Simulation summary

## zinc-blende CuCl
RPBE results
high-frequency dielectric constant: 4.84
measured: electronic permittivity 3.57 (square of refractive index)

## perovskite KMgF3 in Pm-3m
DFT (PBE) results
high-frequency dielectric constant: 2.07
measured: electronic permittivity 2.04 (cubic perovskite)

## ferroelectric LiNbO₃
HSEsol results
high-frequency dielectric constant: 4.62
measured: electronic permittivity 4.5 (single crystal, at 1060 nm, square of refractive index at 1.06 um)

## tetragonal scheelite BiVO₄
r2SCAN+D3 results
high-frequency dielectric constant: 6.50